Simulation summary

OH-terminated α-cristobalite SiO₂(101) with 4.9 single Si-OH groups per nm², band of the rock of CH3 bonded to C (mixed with the rock of CH2 bonded to C and O; the highest in wavenumber of 3 such; one mode per cell) at the reacting site after the step O-H* + SiMe3(OEt) → O-SiMe2(OEt)* + CH4, 1.6 nm² cell; DFT (PBEsol) (remark: not checked against measurements; the product may have lower forms); infrared band strength per cell for out-of-plane polarisation: 0.0 km/mol
amorphous InGaZnO_x (In/Ga/Zn molar ratio 4/1/1), O atom (of a hydroxyl; neighbours Ga at 2.05 Å (which has 6 O), In at 2.26 Å (5 O), In at 2.34 Å (6 O); H at 0.991 Å; 0.99 Å from the defect) at interstitial H (charge +1; as a hydroxyl; nearest metals Ga at 2.7 Å, In at 2.7 Å, In at 2.8 Å, In at 2.9 Å and In at 3.0 Å); HSE06 ΔSCF on r2SCAN geometries (remark: a learned potential made the glass; includes a lasting rearrangement of the glass; without the cell's charged background, about 0.2 eV higher per unit of positive charge); O 1s binding energy relative to the average for oxygen in the defect-free film: 1.70 eV
amorphous In-Ga-Zn oxide (In:Ga:Zn = 1:3:6), O atom (neighbours Zn at 1.97 Å (which has 4 O), Zn at 1.98 Å (3 O), Zn at 2.03 Å (4 O), In at 2.14 Å (3 O); 3.14 Å from the defect) at an O vacancy holding one H (charge 0; as H on metal; the missing O was bonded to 4 Zn; nearest metals Zn at 1.8 Å, Zn at 2.2 Å, Zn at 2.8 Å, Zn at 2.9 Å and In at 3.4 Å); LAK on r2SCAN geometries (remark: not checked against measurements; a learned potential made the glass; it may ionize in a larger cell; this form is never the stable one in HSE06); ¹⁷O Fermi contact term: -121 MHz; ¹⁷O hyperfine tensor eigenvalue closest to zero: -106 MHz; principal value of A(¹⁷O) with the second-largest magnitude: -106 MHz; principal ¹⁷O HFCC (largest in magnitude): -150 MHz
SiO2 on Si0.5Ge0.5(001) strained to Si, Si dangling bond (backed by two Si and one Ge, a model of the Pb1 centre) with added F near the interface, 1.0 Å into the Si0.5Ge0.5 from interface 1; r2SCAN meta-GGA (remark: one site in one model; the site was built around H, so may be tight; a lower structure may be missing; not checked against measurements); energy gain on capture of a free F atom (positive if bound) without change of the charge state 0: 5.50 eV; energy gain upon attaching an isolated fluorine atom with the electron chemical potential at the VBM of Si₀.₅Ge₀.₅: 5.50 eV; binding energy relative to an isolated F atom with the Fermi level at midgap of Si₀.₅Ge₀.₅ (positive = bound): 5.50 eV; E_bind(F) (isolated-atom reference, exothermic positive, EF = E_CBM of Si₀.₅Ge₀.₅): 5.39 eV